At the DFT (PBEsol) level, a two-dimensional crystal of Sb₂S₃ shows an E_vac − E_VBM of 5.80 eV.
At the DFT (PBEsol) level, a two-dimensional crystal of SiP (isotropic in-plane strain of -1%) shows an E_vac − E_VBM of 5.70 eV.
At the SCAN level, a two-dimensional crystal of BiTeCl (uniaxially strained by -0.8% along a shortest lattice vector) (remark: doubtful) shows an E_vac − E_VBM of 6.06 eV.
At the rSCAN level, a two-dimensional crystal of HfSeTe shows an E_vac − E_VBM of 4.98 eV.
According to DFT (r2SCAN), a sheet of In4Se3S (+2.4% biaxial strain in its plane) (remark: doubtful) has an E_vac − E_VBM of 6.14 eV.
According to HSE06@PBE, a two-dimensional crystal of PdTe₂ (isotropic in-plane strain of +2%) has an E_vac − E_VBM of 5.71 eV.
At the HSE06@PBE level, a sheet of SrBiSe2F shows an E_vac − E_VBM of 5.32 eV.
At the WC level, a sheet of Zn2PBr (remark: doubtful) shows an E_vac − E_VBM of 4.50 eV.
At the HSE06@PBE level, a two-dimensional crystal of Bi₂SeTe₂ (-1% in-plane uniaxial strain perpendicular to the shortest lattice vector) (remark: doubtful: the k-points may have missed a band edge, or a crossing of bands) shows an E_vac − E_VBM of 6.17 eV.
According to DFT (PBEsol), a sheet of Sb2Se3 (+1% biaxial strain in its plane) has an E_vac − E_VBM of 5.20 eV.
At the PBE+SOC level, a sheet of WMoSe4 shows an E_vac − E_VBM of 5.03 eV.
According to HSE06@PBE, a two-dimensional crystal of BiSbS₃ has an E_vac − E_VBM of 6.16 eV.
At the PBE0@PBE level, a two-dimensional crystal of AsSbSTe₂ (isotropic in-plane strain of +1%) shows an E_vac − E_VBM of 5.63 eV.
At the WC level, a sheet of Ge2SSe (+4.8% biaxial strain in its plane) shows an E_vac − E_VBM of 5.19 eV.
According to DFT (r2SCAN), a sheet of AlI3 (+1% biaxial strain in its plane) has an E_vac − E_VBM of 6.55 eV.
According to DFT (PBEsol), a two-dimensional crystal of SnSSe (remark: doubtful) has an E_vac − E_VBM of 6.29 eV.
According to PBE0@PBE, a two-dimensional crystal of W₂S₃Se (uniaxially strained by +1.5% along a shortest lattice vector) (remark: doubtful) has an E_vac − E_VBM of 5.95 eV.
According to hybrid DFT (HSE06), a two-dimensional crystal of TiO₂ has an E_vac − E_VBM of 9.37 eV.
At the DFT (r2SCAN) level, a two-dimensional crystal of TiHfS₂Se₂ (uniaxially strained by +2.4% along a shortest lattice vector) shows an E_vac − E_VBM of 5.85 eV.
According to DFT (PBE), a sheet of BiOI (+3% uniaxial strain along a shortest lattice vector, other dimensions held) has an E_vac − E_VBM of 6.23 eV.
According to DFT (PBE), a sheet of ZnHgBr4 (+1.2% biaxial strain in its plane) has an E_vac − E_VBM of 7.02 eV.
According to DFT (PBEsol), a sheet of ZrPtS2Se2 (remark: doubtful) has an E_vac − E_VBM of 5.65 eV.
According to SCAN, a two-dimensional crystal of Sn₂SO (isotropic in-plane strain of -1%) (remark: doubtful) has an E_vac − E_VBM of 5.23 eV.
According to DFT (LDA), a two-dimensional crystal of Zr₄S₅Se₃ (isotropic in-plane strain of +1.6%) has an E_vac − E_VBM of 6.23 eV.
According to r2SCAN+D4+SOC, a two-dimensional crystal of InTe has an E_vac − E_VBM of 5.52 eV.
At the DFT (r2SCAN) level, a sheet of Ge2Bi3SbTe8 shows an E_vac − E_VBM of 5.19 eV.
According to DFT (PBE), a two-dimensional crystal of InSbSeTe₂ has an E_vac − E_VBM of 5.04 eV.
At the DFT (r2SCAN) level, a two-dimensional crystal of InBiSe₃ shows an E_vac − E_VBM of 6.03 eV.
At the DFT (PBE) level, a two-dimensional crystal of TiSSe shows an E_vac − E_VBM of 6.23 eV.
At the DFT (PBEsol) level, a two-dimensional crystal of YSb₃Te₆ (keeping the BiSb₃Te₆ lattice) (remark: doubtful) shows an E_vac − E_VBM of 5.37 eV.
At the optB88-vdW level, a two-dimensional crystal of Bi₂S₃ shows an E_vac − E_VBM of 6.64 eV.
At the DFT (LDA) level, a two-dimensional crystal of GeBiSbS₄ (isotropic in-plane strain of +1%) (remark: doubtful) shows an E_vac − E_VBM of 5.78 eV.